Computed values

Formula	Theory	Shortest interatomic distance across the interface [Å]	Interface dipole barrier [eV]
Mg3NF3 (100) with a HoHg (100) overlayer	r2SCAN+rVV10	2.32	1.25